Calculated properties

Compound & Symmetry & Case & observed & Method & Remark & Result \\
\hline
tantalum vanadium carbide Ta$_{2}$VC$_{3}$ & Immm & +1.5% biaxial strain parallel to (100) & - & LDA & doubtful & strain-induced change in total energy 8.925 meV atom⁻¹ \\
Mn-Fe-Pt-Ni compound MnFePtNi$_{9}$ & P4mm & - & - & SCAN & - & average DOS within approximately ±0.4 eV of the Fermi level 0.779 states/eV per atom; spin polarization ratio near the Fermi energy -55.36 %; max. atomic spin moment m$_{s}$ 3.657 Bohr magnetons \\
indium(III) oxide & Pbcn & uniaxial strain ∥ [001]: -1.2% & - & PBEsol & - & strain-induced change in total energy 1.163 meV atom⁻¹; uniaxial stress (tension positive) -2.342 GPa \\
L12 VPt$_{3}$ & - & -0.5% biaxial strain parallel to (111) & - & r²SCAN & doubtful & ⟨v$_{F}$⟩ 3.122 10⁵ m/s \\
Sr2SnTiO6 & I4/m & - & - & PBEsol & - & static dielectric constant ε$_{0}$ 30.8 \\
iron platinum boride FePtB$_{2}$ & Amm2 & - & - & LDA & - & average DOS within approximately ±0.2 eV of the Fermi level 0.526 states/eV per atom; ⟨v$_{F}$⟩ 2.440 10⁵ m/s; max. atomic spin moment m$_{s}$ 0.000 Bohr magnetons; spin polarization ratio near the Fermi energy -24.06 % \\
titanium dioxide & P3$_{1}$21 & uniaxial strain ∥ [1-100]: +1.6% & - & MACE-MPA-0 (machine-learned potential) & - & strain-induced change in total energy 0.628 meV atom⁻¹; uniaxial stress (tension positive) 0.639 GPa \\
Pd-Au-Sn compound Pd$_{3}$Au$_{3}$Sn$_{2}$ & Pmm2 & biaxially strained by -2.4% in the (001) plane, cell otherwise fixed & - & r²SCAN & - & average DOS within approximately ±0.2 eV of the Fermi level 0.357 states/eV per atom; mean in-plane stress (negative in compression) -8.481 GPa \\
gallium aluminum oxide GaAlO$_{3}$ & R3m & - & - & PBEsol & - & cell volume per atom 10.8 Å3/atom \\
Nb$_{4}$C$_{3}$N & P-6m2 & - & - & PBE & - & cell volume per atom 11.4 Å3/atom \\
ordered Si$_{2}$Ge$_{0.5}$Sn$_{0.5}$C & Cm & - & - & r²SCAN & - & calculated E$_{gap}$ 0.00 eV \\
ordered Hf$_{0.25}$Zr$_{0.5}$Ti$_{0.25}$O$_{2}$ & P2 & strained +0.75% in shear between [010] and [001] & - & GLLB-SC & doubtful & harmonic mean of the directional hole effective masses 3.983 m_0 \\
Ge$_{2}$PBr & - & two-dimensional structure, biaxially strained in plane by +2% & - & PBE & - & m$_{e}$* 0.18 m_0 \\
PbSiCl$_{6}$ & P312 & strained +1.5% in shear between [11-20] and [0001] & - & PBE+D3(BJ) & - & m$_{e}$* 1.32 m_0 \\
lanthanum hexaboride & Pm-3m & uniaxial strain ∥ [001]: -1.5% & unstrained LaB6 (cubic, Pm-3m): density 4.76 g/cm³ (298 K) & r²SCAN & - & ρ$_{calc}$ 4.791 g/cm³; mean nearest-neighbour distance 1.849 Å; minimum first-shell distance around La 3.031 Å; first-shell La bond distance (max.) 3.050 Å; average lateral strain 0.077 % \\
scandium indium oxide ScInO$_{3}$ & C2/m & - & - & HSEsol & - & calculated E$_{g}$ (direct) 4.267 eV \\